Simulation summary

Co$_3$Pt$_3$Al$_2$ [Fmmm], no spin by PBEsol → density of states within about 0.4 eV of the Fermi energy 1.268 states/eV per atom, total energy with respect to the ferromagnetically initialised solution 68.14 meV per Co atom
Ge3As4 [P63/m] by PBE → density of states within about 0.4 eV of the Fermi energy 0.251 states/eV per atom
V2MoSe6 [P42/mnm] by LDA+U → density of states within about 0.4 eV of the Fermi energy 0.597 states/eV per atom, spin polarisation near the Fermi level 9.18 %, highest spin magnetic moment among all atomic sites 1.566 μB
orthorhombic ReW2TaSe8 [Pmm2], -1.6% uniaxial strain along [001] by PBE+D3(BJ) → density of states within about 0.4 eV of the Fermi energy 0.377 states/eV per atom, spin polarisation near the Fermi level 4.85 %, E$_{strained}$ − E$_{unstrained}$ 2.381 meV per atom, uniaxial stress (+ tensile, − compressive) -2.517 GPa
RhCo$_3$Ni$_4$Al$_8$ [P4/mmm], +0.75% shear strain between [110] and [001] by PBEsol → density of states within about 0.4 eV of the Fermi energy 0.505 states/eV per atom
Ru$_3$IrO$_8$ [P2/m], +4.5% shear strain between [100] and [001] by PBE → density of states within about 0.4 eV of the Fermi energy 0.608 states/eV per atom, E$_{strained}$ − E$_{unstrained}$ 14.50 meV per atom, shearing stress 9.633 GPa
Cu$_2$Cd$_5$ [P6$_3$/mmc], +0.75% uniaxial strain along [0001] by PBE → density of states within about 0.4 eV of the Fermi energy 0.259 states/eV per atom
GaAlNP [Cm], -1.6% biaxial strain in the (001) plane by PBEsol → density of states within about 0.4 eV of the Fermi energy 0.041 states/eV per atom, E$_{strained}$ − E$_{unstrained}$ 4.998 meV per atom, average of the two in-plane principal stresses (tension taken as positive) -3.297 GPa